* rutile TiO2 (space group P42/mnm), Ru on Ti's site, charge +3, spin 1/2, about Cs symmetry: DD-PBE0 on HSE06 geometries net spin on all the O atoms 0.27 electrons, net spin on all the Ru atoms 0.68 electrons, net spin on all the Ti atoms 0.05 electrons
* α-quartz GeO₂, v_O–Hᵢ pair, charge +1, C1 symmetry, local vibrational mode: the 3rd highest of 4, a bend or wag of H across its bond to O, in a phonon gap: DFT-r2SCAN (remark: its lab check passed, but had no case like this) isotope shift of the harmonic wavenumber (¹⁸O in place of ¹⁶O at a nearby O) -6.1 cm-1
* Co (space group P63/mmc), S migration by the interstitial mechanism, ferromagnetic, in the slowest direction, along [001]: r²SCAN + harmonic transition-state theory on rescaled RPBE geometries and vibrations (remark: not checked against measurements; this functional tends to overestimate metals' moments; most of the impurity would be trapped at vacancies, so a measured diffusivity would be lower) log10 of the diffusivity in m²/s (100 °C) -19.5, log10 of the diffusivity in m²/s (400 °C) -14.1, log10 of the diffusivity in m²/s (800 °C) -11.6, activation energy of diffusion (Arrhenius slope at 400 °C) 0.90 eV, log10 of the diffusion prefactor D0 in m²/s (400 °C) -7.3
* freestanding HfO₂ membrane with (001) faces and 6 cation layers, derived from the antipolar orthorhombic Pbca polymorph, indexed on a 10.0 × 5.2 × 5.0 Å cell, bare, doped with 2 Y for Hf and 1 O vacancy per 52 Å² cell, dopants in the middle layers: r²SCAN+rVV10 (remark: not checked against measurements) mean change on doping in the bond vectors of cation layer 1 (counted from the surface, mean of both faces) 0.18 Å, mean change on doping in the bond vectors of cation layer 2 (counted from the surface, mean of both faces) 0.21 Å, mean change on doping in the bond vectors of cation layer 3 (counted from the surface, mean of both faces) 0.29 Å
* amorphous 2:1:3 indium-gallium-zinc oxide, O atom (bonded to 1 In and 2 Ga; 3.34 Å from the defect) at an O vacancy holding one H (charge -1; as H on metal; the missing O was bonded to 3 In; nearest metals In at 2.1 Å, In at 2.6 Å, In at 2.6 Å, Ga at 2.6 Å and Ga at 3.1 Å): DFT-r2SCAN (remark: such values missed their lab check; a learned potential made the glass; the structure isn't a minimum in HSE06; it may ionize in a larger cell; metals trap two of the electrons, and in HSE06 such forms are almost never as stable as charge +1) quadrupole coupling C_Q of ¹⁷O 3.91 MHz, field-gradient asymmetry η 0.28
* OOH adsorbed on Ru(0001) precovered with 11.8 O per nm², 1.02 nm² cell: optB88-vdW//rev-vdW-DF2 (remark: the same calculation in rev-vdW-DF2 missed its lab check on clean surfaces; an adsorbed state may be short-lived; a bond is so stretched that an adsorbate may be little more than its pieces; includes a transfer of charge that depends on the cell, and is probably overstated) change in adsorption energy from the clean surface (positive if weaker) 0.78 eV
* transition-state structure for H diffusing into the Mo(100) slab, the most weakly bound atom of an adsorbed layer of 10.1 H atoms/nm² (8 per cell), with the others left on the surface, between its most stable site on the surface and that up to 2.15 Å deep: rev-vdW-DF2 (remark: the saddle leads to a state with another adatom moved) largest displacement of a host atom (in the cell, from all its H atoms together) 0.61 Å, strain energy of the host lattice (in the cell, from all its H atoms together) 0.93 eV
* antipolar orthorhombic Pbca HfO₂ with cation fractions of 6.25% barium and 12.5% niobium, stress-free, one quasi-random Hf26Nb4Ba2O64 cell: DFT-PBEsol (remark: not checked against measurements) energy relative to the polar Pca21 phase -18.1 meV per formula unit
* Sr-substituted polar orthorhombic ZrO₂ with Sr on 3.12% of cation sites, having compensating vacancies on 1.56% and uncompensated vacancies on 3.12% of its O sites, stress-free, one quasi-random Zr31SrO61 cell, uniform polarization reversal with the polar and spacer layers swapping roles: r²SCAN+rVV10 volume per cation site (at the transition state) 34.12 Å³, theoretical band gap (at the transition state) 1.29 eV
* the second transition state in the aqueous oxidation of the Ge-Si bond of GeH(SiH3)2-SiH3 (a cluster model of SiGe) by ClO⁻, 3 further explicit waters, etchant at 1 mol/L, multistep oxidation; at this point: Ge-O forms, Ge-Si breaks and O-Cl breaks: ωB97M-V/SMD//B3LYP-D4 Ge-Si Wiberg bond order (bond to the leaving group) 0.78, intrinsic atomic orbital charge on the central Ge -0.16 e, intrinsic atomic orbital charge on the leaving Si 0.63 e, Ge-O Wiberg bond order (forming bond) 0.10
* bare, unpassivated (100) TiN, Si atom (in I3Si; bonded to 3 I, and to Ti of the surface) of reacted SiI4 (split into I3Si (on Ti) and I (on Ti)), coverage 0.86 per nm²: r²SCAN ΔSCF on r²SCAN+rVV10 geometries (remark: its lab check passed, but had no case like this; other products may be lower) core-level Si 2p3/2 binding energy (from the Fermi level, calibrated to one measured line) 101.03 eV
* acetic acid adsorbed on Si(111), with one OH on each top Si atom, coverage 0.87 per nm², intact: ωB97M-V//r²SCAN+rVV10 (remark: not checked against measurements; an idealized termination) adsorption energy (negative if bound) -0.77 eV
* wurtzite AlN, Cr_Al defect, charge -1, spin 2, about C3v symmetry, nucleus: Cr with 4 N at 2.03 to 2.07 Å, part of the defect and with the most spin: r²SCAN on HSE06 geometries (remark: transition-metal guests' couplings missed their lab check; the orbital term is left out, and may be large; in a test radical the isotropic part was over 25% off the all-electron value) isotropic ⁵³Cr hyperfine coupling a 16.1 MHz, axial ⁵³Cr hyperfine coupling b (A∥ = a + 2b) 6.30 MHz
* hydroxylated α-cristobalite SiO₂(101) (single silanols, 4.9 OH/nm²), O atom (in CH3AlClO3; bonded to O and C; accepting an H bond from O) of the adsorbed product of the step O-AlMeCl* + O3 → O-AlCl(CH2-OOOH)* (earlier: AlMe2Cl monomer binds at O-H and loses Me as CH4), coverage 0.61 per nm²: PBEsol ΔSCF on r²SCAN+rVV10 geometries (remark: its lab check passed, but had no case like this; the product may have lower forms) core-level O 1s binding energy (from the vacuum level of the adsorbate-free surface, calibrated to one measured line) 539.99 eV, core-level O 1s binding-energy shift (relative to the substrate's own line) 2.05 eV
* Pca2₁ Hf₀.₅Zr₀.₅O₂ with 12.5% Ga on cation sites, compensated by vacancies on 3.12% of O sites, clamped to the polar phase's (001) plane at +2% biaxial strain, in its own lowest orientation, one quasi-random Hf14Zr14Ga4O62 cell: r²SCAN+rVV10 effective coordination number of O 3.1, mean bond length of O 2.104 Å
* cubic In₂O₃, Ag_In defect, on the In site with 6 O neighbours at a mean 2.18 Å, net spin 0 μB at charge +2 and 1 μB at charge +1: DD-r²SCAN (remark: a lower electronic state was found; such values missed their lab check) relaxation energy (charge +2, from the geometry of charge +1) 0.92 eV, Huang Rhys factor (charge +2, from the geometry of charge +1) 19, effective phonon energy (charge +2, along the +2/+1 configuration coordinate) 44 meV, relaxation energy (charge +1, from the geometry of charge +2) 1.02 eV, Huang Rhys factor (charge +1, from the geometry of charge +2) 24, effective phonon energy (charge +1, along the +2/+1 configuration coordinate) 38 meV